DFT results

amorphous LaAlO3, reaction Al-O + CH3OH → Al-OCH3 + H-O of one molecule with one Al-O bond, at one 1.81 Å bond picked as typical, with the attacked Al bonded to 4 O, and the leaving O to 2 Al and 2 La at angles of 94°, 97° and 158° to the bond, with the molecule beside it, before it reacts by r²SCAN+rVV10 (remark: a learned potential made the glass; other bonds change too) -> Bader charge on the attacked Al atom 2.46 e, Bader effective charge of the departing O atom -1.61 e, Bader charge of the molecule-derived O -1.25 e, transferred-H Bader charge 0.62 e
amorphous Al3O3N, reaction Al-O + HCl → Al-Cl + H-O of one molecule with one Al-O bond, at one 1.95 Å bond picked for a low transition state, with the attacked Al bonded to 4 O and 1 N, and the leaving O to 3 Al at angles of 109° and 138° to the bond, in the product by r²SCAN+rVV10 (remark: a learned potential made the glass; other bonds change too; the molecule falls apart with no barrier) -> Bader charge on the attacked Al atom 2.48 e, Bader effective charge of the departing O atom -1.54 e, Bader charge of the molecule-derived Cl -0.82 e, transferred-H Bader charge 0.64 e
Al2SiO5 glass, reaction Al-O + H2 → Al-H + H-O of one molecule with one Al-O bond, before the molecule approaches the Al of one AlO4 unit, at a typical 1.76 Å bond whose leaving O is shared by 3 Al at 114° and 128° to it by r²SCAN+rVV10 (remark: a learned potential made the glass) -> Bader charge on the attacked Al atom 2.49 e, Bader effective charge of the departing O atom -1.66 e